We ran transition-state theory on HSE06-D3(BJ)//r²SCAN+rVV10 with a CCSD(T) cluster correction on the etch step (*Si)SiF3 + H2O(g) → *SiH + SiF3(OH)(g) (H2O breaking the last Si-Si back bond; once the site has reacted with 2 HF) on H-terminated Si(110) (one H per surface Si atom) (periodic slab with a lateral area of 1.25 nm²) (remark: r2SCAN+rVV10 missed its lab check on barriers) and found that its log10(r/s⁻¹) for barrier crossing per vacant site from the gas at 1 Torr and 25 °C is -16.8, its log10(r/s⁻¹) for barrier crossing per vacant site from the gas at 1 Torr and 250 °C is -8.9, its log10(r/s⁻¹) for barrier crossing per vacant site from the gas at 1 Torr and 600 °C is -4.5 and its log10 of the rate constant in s⁻¹ for passage from the adsorbed state through the TS at 25 °C is -10.8.